Calculated properties

- RuRh in P-3m1, Pt on the Rh site (next to 12 Rh), 25% Pt: DFT (r2SCAN) DOS near E<sub>F</sub> (about ±0.4 eV) 1.173 states/eV per atom
- V<sub>2</sub>CoNi<sub>2</sub>Si<sub>4</sub> in P3m1, Cu on the Ni site (next to 2 Si and 6 V), 1 in 8: DFT (r2SCAN) (remark: doubtful) DOS near E<sub>F</sub> (about ±0.4 eV) 0.528 states/eV per atom, spin polarisation of the electronic states near the Fermi level -4.03 %, net spin magnetization integrated over the cell 2.859 μB, highest spin moment of any atom 1.402 μB